First-principles data

MACE-MPA-0 (machine-learned potential) gives BaMgCo5P2 (P4/mmm, no. 123) a second-order elastic constant C44 of 49.80 GPa, a VRH Poisson's ratio of 0.313, a polycrystalline P-wave velocity of 4.955 km/s, a polycrystalline shear wave velocity of 2.585 km/s and an elastic-constant Debye temperature TD of 345.5 K.